First-principles data

crystal, symmetry, system, method, result
Al2CO, I-42d, -, DFT (PBEsol), elastic stiffness c13 121.4 GPa; elastic stiffness c33 263.4 GPa; elastic stiffness c44 120.9 GPa; Poisson's ratio (Voigt–Reuss–Hill average) 0.289
orthorhombic NbW2TiO8, Cmmm, "(0 1 0) slab, t_film = 10.3 Å", HISS+SOC, calculated band-gap energy 0.00 eV